Simulation summary

Ga2Co3Ca (P6/mmm); r²SCAN; electronic DOS in a window of about ±0.4 eV centered on the Fermi energy 0.645 states/eV per atom; degree of spin polarisation around E_F -44.82 %; highest spin moment of any atom 1.694 μB
Ca8Y (I4/mmm), neutral Ca vacancy (next to 10 Ca and 2 Y), 27-atom cell; HSE06; electronic DOS in a window of about ±0.4 eV centered on the Fermi energy 0.973 states/eV per atom
Ga4Ag2VZr (P4mm); PBEsol; electronic DOS in a window of about ±0.4 eV centered on the Fermi energy 0.646 states/eV per atom; degree of spin polarisation around E_F 8.69 %; highest spin moment of any atom 0.805 μB
TiPtAu (I4mm), neutral Pt vacancy, 27-atom cell; HSEsol (remark: doubtful: the average over energy may be far from the value at the Fermi level itself, and can even change the other way); electronic DOS in a window of about ±0.4 eV centered on the Fermi energy 0.308 states/eV per atom
ZnRh2Ge (P4/mmm), Co_{Rh}, 1 out of 16; r2SCAN+rVV10; electronic DOS in a window of about ±0.4 eV centered on the Fermi energy 0.402 states/eV per atom
CoNiSi (Pnma), Mo substituting for Co, 25% Mo; PBEsol; electronic DOS in a window of about ±0.4 eV centered on the Fermi energy 0.881 states/eV per atom; degree of spin polarisation around E_F -18.52 %; total magnetization of the cell 1.805 μB; highest spin moment of any atom 0.777 μB
Ru2B3 (P6_3/mmc), Pd_{Ru}, 6.25% Pd substitution; N12; electronic DOS in a window of about ±0.4 eV centered on the Fermi energy 0.245 states/eV per atom
YIr4Ge6 (I-42m), neutral H interstitial, 33-atom cell; BEEF-vdW; electronic DOS in a window of about ±0.4 eV centered on the Fermi energy 0.324 states/eV per atom
Zr3Nb2CN4 (Cm), neutral Zr vacancy (site 2 of 3), 30-atom cell; optB88-vdW; electronic DOS in a window of about ±0.4 eV centered on the Fermi energy 0.294 states/eV per atom
ZnPt3Ca2 (R-3m), V_{Zn}^{0}, supercell of 24 atoms; PBEsol; electronic DOS in a window of about ±0.4 eV centered on the Fermi energy 0.436 states/eV per atom
W2B3 (Imm2); LDA; electronic DOS in a window of about ±0.4 eV centered on the Fermi energy 0.274 states/eV per atom
FeSi-type AlPd, Li_{Pd}, 1 out of 16; r2SCAN+rVV10; electronic DOS in a window of about ±0.4 eV centered on the Fermi energy 0.221 states/eV per atom
ZnPd14As (Amm2), Zn_{Pd}^{0} (site 2 of 7), supercell of 32 atoms; r2SCAN+rVV10; electronic DOS in a window of about ±0.4 eV centered on the Fermi energy 0.955 states/eV per atom
Nb4Hf2C3 (C2/m); mBEEF; electronic DOS in a window of about ±0.4 eV centered on the Fermi energy 0.428 states/eV per atom; Nb2C–Hf2C mixing energy (P-3m1 endmembers as reference) -4.329 meV per atom
TaReSi (P31m); HSE03; electronic DOS in a window of about ±0.4 eV centered on the Fermi energy 0.483 states/eV per atom
CoFe2Sr3O9 (P-3m1), K_{Sr} (site 2 of 2), 1 out of 9; HSE06 (remark: doubtful: the cells may be in different spin or electronic states, so their differences needn't come from the stated change); electronic DOS in a window of about ±0.4 eV centered on the Fermi energy 0.079 states/eV per atom; degree of spin polarisation around E_F 87.91 %; total magnetization of the cell 32 μB; highest spin moment of any atom 3.700 μB
Zn5Ag7Ba (Cm), Au_{Ag} (next to 6 Ag, 2 Ba and 4 Zn), 1 out of 14; r²SCAN; electronic DOS in a window of about ±0.4 eV centered on the Fermi energy 0.351 states/eV per atom
GaPd2Sr (C2/m), Li_{Ga} (site 2 of 2), 1 out of 9; PBEsol; electronic DOS in a window of about ±0.4 eV centered on the Fermi energy 0.386 states/eV per atom
PtRu6 (C2/m), C_{i}^{0}, supercell of 35 atoms; BEEF-vdW; electronic DOS in a window of about ±0.4 eV centered on the Fermi energy 0.997 states/eV per atom
Au5Ca4Si3 (Cm); HSE12s (remark: doubtful: the average over energy may be far from the value at the Fermi level itself, and can even change the other way); electronic DOS in a window of about ±0.4 eV centered on the Fermi energy 0.262 states/eV per atom
Al2Mg5Ca (C2/m); BEEF-vdW; electronic DOS in a window of about ±0.4 eV centered on the Fermi energy 0.374 states/eV per atom
AgFrF5 (C2/m), Cu_{i}^{0}, supercell of 28 atoms; r²SCAN; electronic DOS in a window of about ±0.4 eV centered on the Fermi energy 0.248 states/eV per atom
Ir2WV (P4/mmm), H_{i}^{0}, supercell of 32 atoms; HSE03; electronic DOS in a window of about ±0.4 eV centered on the Fermi energy 0.569 states/eV per atom
Ti5VRh6 (Immm); BEEF-vdW; electronic DOS in a window of about ±0.4 eV centered on the Fermi energy 0.802 states/eV per atom
AgRuY2C (P4/mmm), Cd_{Ag}, 1 out of 6; r2SCAN+SOC; electronic DOS in a window of about ±0.4 eV centered on the Fermi energy 0.419 states/eV per atom
In7As5Sb2 (C2/m), Se_{Sb}, 1 out of 4; HSE06; electronic DOS in a window of about ±0.4 eV centered on the Fermi energy 0.390 states/eV per atom
La2Ir4AlSn3 (P-4m2); r2SCAN+rVV10; electronic DOS in a window of about ±0.4 eV centered on the Fermi energy 0.581 states/eV per atom
LaCd2Mg2Sr3 (I4mm); PBEsol; electronic DOS in a window of about ±0.4 eV centered on the Fermi energy 0.854 states/eV per atom; Sr3Mg4La–Sr3Cd4La mixing energy (P4/mmm endmembers as reference) 8.024 meV per atom
AlB2-type MgB2 (P6/mmm), P_{B}, 1 out of 48; r2SCAN+rVV10; electronic DOS in a window of about ±0.4 eV centered on the Fermi energy 0.205 states/eV per atom
AlIrFeTa (I-4m2); OFR2; electronic DOS in a window of about ±0.4 eV centered on the Fermi energy 0.376 states/eV per atom; highest spin moment of any atom 1.510 μB
Sn4Ag2Ni3Pd3 (P2/m), V_{Pd}^{0} (14-fold site), supercell of 24 atoms; r2SCAN+SOC; electronic DOS in a window of about ±0.4 eV centered on the Fermi energy 0.384 states/eV per atom
Mn5Fe3Co4Sn2Si2 (I-42m); r²SCAN; electronic DOS in a window of about ±0.4 eV centered on the Fermi energy 0.798 states/eV per atom; degree of spin polarisation around E_F -43.09 %; highest spin moment of any atom 3.319 μB